With HSE06 (partly with r2SCAN force constants) + T-matrix and Boltzmann transport, we obtain for the Si_{Zn} defect in ZnInGaO4 in R3m (ordered model, charge +2, no free-carrier scattering, 1e20 defects/cm³) (remark: the same calculation in r2SCAN missed its lab check on dopants that give free carriers; the defect's scattering is probably a little low; the real, disordered material conducts heat much less well) a mean phonon scattering rate at 0.5 THz due solely to defect-induced IFC changes of 0.12 ns⁻¹ and a mean phonon scattering rate at 1 THz due solely to defect-induced IFC changes of 3.4 ns⁻¹.
With PBEsol (partly with r2SCAN force constants) + T-matrix and Boltzmann transport, we obtain for the Ir_{Al} defect in wurtzite AlN (charge -1, 3 unpaired electrons, no free-carrier scattering, 1e20 defects/cm³) (remark: the same calculation in r2SCAN missed its lab check on dopants that give free carriers; the defect's scattering is probably a little low; leaves out scattering by the defect's spin or reorientation) a mean phonon scattering rate at 2 THz due solely to defect-induced IFC changes of 0.76 ns⁻¹, a mean phonon scattering rate at 3 THz due solely to defect-induced IFC changes of 7.4 ns⁻¹, a mean phonon scattering rate at 4 THz due solely to defect-induced IFC changes of 240 ns⁻¹, a mean phonon scattering rate at 6 THz due solely to defect-induced IFC changes of 100 ns⁻¹, a mean phonon scattering rate at 8 THz due solely to defect-induced IFC changes of 120 ns⁻¹ and a mean phonon scattering rate at 12 THz due solely to defect-induced IFC changes of 100 ns⁻¹.
With r2SCAN + T-matrix and Boltzmann transport, we obtain for the Re_{C} defect in 4H-SiC in P6_3mc (4H polytype, quasi-cubic (k) C site, charge +3, Re relaxed off the site, no free-carrier scattering, 1e20 defects/cm³) (remark: this method missed its lab check on dopants that give free carriers; the defect's scattering is probably a little low) a mean phonon scattering rate at 2 THz due solely to defect-induced IFC changes of 0.24 ns⁻¹, a mean phonon scattering rate at 3 THz due solely to defect-induced IFC changes of 1.3 ns⁻¹, a mean phonon scattering rate at 4 THz due solely to defect-induced IFC changes of 5.0 ns⁻¹, a mean phonon scattering rate at 6 THz due solely to defect-induced IFC changes of 120 ns⁻¹, a mean phonon scattering rate at 8 THz due solely to defect-induced IFC changes of 140 ns⁻¹ and a mean phonon scattering rate at 12 THz due solely to defect-induced IFC changes of 190 ns⁻¹.
Calculations on the Ir_{Ga} defect in monoclinic Ga2O3 (octahedral Ga site, neutral, 1e20 defects/cm³) with PBEsol (partly with r2SCAN force constants) + T-matrix and Boltzmann transport (remark: the same calculation in r2SCAN missed its lab check; the longest shear waves are probably too slow) yield a mean phonon scattering rate at 1 THz due solely to defect-induced IFC changes of 0.13 ns⁻¹.